Computed values

Compound & System & Method & Remark & Result \\
\hline
am-In2O3 & In atom (with a share of the trapped electrons; neighbours O at 2.21, 2.23, 2.26, 2.26 and 2.53 Å; nearest metal In at 3.12 Å; 1.76 Å from the defect) at an O vacancy (charge 0; the missing O was bonded to 4 In; nearest metals In at 1.8 Å, In at 1.9 Å, In at 2.2 Å, In at 2.9 Å and In at 3.5 Å) & HSE06 on r²SCAN geometries & such values missed their lab check, which had only other elements; a learned potential made the glass; it may ionize in a larger cell & ¹¹⁵In NMR quadrupolar coupling parameter C_Q 160 MHz; EFG asymmetry parameter η 0.50 \\
amorphous oxide of In and Ga in the atomic ratio 3:1 & In atom (bonded to 6 O at 2.10 to 2.22 Å), defect-free, quenched sample 8 & r²SCAN with semicore states & such values missed their lab check, which had only other elements; a learned potential made the glass & ¹¹⁵In NMR quadrupolar coupling parameter C_Q 156 MHz \\